Simulation summary

crystal & symmetry & theory & remark & real refractive index (193 nm) \\
\hline
Ba2 Ge1 S3 & C2/c & HSE03 & doubtful & 1.759 \\